1. clean wurtzite ZnO(10-10), surface Zn atom (bonded to 3 O, and to O of the adsorbate; 0.1 Å below the adsorbate-free surface's top heavy atom) beside the adsorbed product of the step MoO2Cl2 → MoO2Cl* + Cl*, adsorption density 0.75 nm⁻²: r²SCAN ΔSCF on r²SCAN+rVV10 geometries (remark: its lab check passed, but had no case like this; its calibration, in a metal, may not carry over; the product may have lower forms) core-level Zn 2p3/2 binding energy (from the vacuum level of the adsorbate-free surface, calibrated to one measured line) 1026.30 eV
2. gas-phase ion-pair formation e⁻ + SbH2Ph → SbH2⁻ + Ph⁺ + e⁻: CCSD(T)//ωB97X-D3(BJ) (remark: not checked against measurements) thermochemical threshold energy at 0 K 9.72 eV
3. Hf(MeCp)2Me(OMe) adsorbed on Ru(0001), with a full layer of H in fcc hollows, coverage 0.63 per nm², intact: r²SCAN+rVV10 deformation energy of the surface 0.01 eV, deformation energy of the adsorbate 0.03 eV, interaction energy of the deformed adsorbate and surface -0.90 eV, nonlocal dispersion term of the adsorption energy -0.74 eV
4. reaction Co(iPr-amd)2* + H* → Co(iPr-amd)* + HiPr-amd* on Co(0001), HiPr-amd: N,N'-diisopropylacetamidine, iPr-amd: N,N'-diisopropylacetamidinate: RPBE//rev-vdW-DF2 (remark: the saddle is only one stage's, and another may be higher; the barrier may be far too high, as the path may not begin at the reactant's lowest pose; DFT didn't follow the whole path) activation barrier from the separately adsorbed reactants 3.27 eV
5. the gas-phase reaction Ta(NMe2)5 + H2 → TaH(NMe2)4 + HNMe2: PBE0-D3(BJ) (remark: not checked against measurements) reaction enthalpy at 298 K 48.2 kJ/mol, reaction entropy at 298 K and 1 bar 77 J/(mol K)
6. amorphous Ga-Zn mixed oxide with a molar Ga-to-Zn ratio of 2:1, Ga atom (bonded to 5 O; 3.71 Å from the defect) at interstitial H (charge -1; as H on metal; nearest metals Ga at 1.6 Å, Zn at 1.8 Å, Ga at 2.9 Å, Ga at 3.2 Å and Zn at 3.2 Å): LAK on r²SCAN geometries (remark: such values missed their lab check; a learned potential made the glass; usually not the lowest form at this charge; includes a lasting rearrangement of the glass) quadrupole coupling C_Q of ⁷¹Ga -13.6 MHz
7. aqueous [GeCl3(OH)3]²⁻, octahedral, singlet: B3LYP-D4/C-PCM with no outer waters highest harmonic wavenumber 3791 cm-1
8. clean Al(111), N atom (bonded to 2 C and Hf; one of 2 alike) of intact adsorbed Hf(NMe2)4, adsorption density 0.91 nm⁻²: r²SCAN on r²SCAN+rVV10 geometries Bader charge of N (ground state) -1.28 e